Computed values

Q: What does r²SCAN give for YFe2B2 [I4/mmm, tetragonal]?
A: The density is 6.19 g/cm³, the energy above competing phases is 39 meV/atom, the cohesive energy is 5.51 eV/atom and the states at Fermi level is 0.33 per eV per atom.

Task: estimate the r2SCAN+rVV10 result for PbCdTeO6 [P312, trigonal].
Answer: density 7.55 g/cm³, energy above competing phases 27 meV/atom and cohesive energy 3.83 eV/atom